According to HSE06 on r2SCAN+rVV10 geometries, wurtzite GaN with Ca on 4.17% of the cation sites and Si on 4.17% of the cation sites (stress-free, one quasi-random Ga44Ca2Si2N48 cell, lowest unconstrained path found for polarization reversal in 48 formula units) has a computed band gap (at the transition state) of 3.12 eV. At the r²SCAN level, polar Pca2₁ Hf₀.₅Zr₀.₅O₂ containing Al on 6.25% of cation sites together with compensating O-site vacancies on 1.56% of O sites ((001) film, -3% epitaxial strain, one Hf₁₅Zr₁₅Al₂O₆₃ SQS supercell) (remark: not checked against measurements) shows a computed band gap (counting any defect levels) of 4.17 eV. At the HSE06 level, Zn-Hf co-doped wurtzite GaN with 12.5% Zn and 12.5% Hf on the cation sites (0 GPa, Ga₃₆Zn₆Hf₆N₄₈ quasirandom supercell, single configuration) (remark: this method missed its lab check) shows a computed band gap (counting any defect levels) of 2.54 eV. At the DD-PBE0 on r2SCAN+rVV10 geometries level, perovskite SrTiO3 ((111) film at +2% biaxial strain, space group Cc) (remark: not checked against measurements; functionals give different space groups) shows a computed band gap of 3.62 eV.